First-principles data

Task: estimate the r²SCAN+rVV10 result for nickel disulfide (NiS2) in P2_1/c, no. 14.
Answer: magnetization M 0.00 μ_B/atom

Q: What does r²SCAN give for Eu3Cu2Se4 in Pnnm, no. 58?
A: The magnetization M is 2.33 μ_B/atom.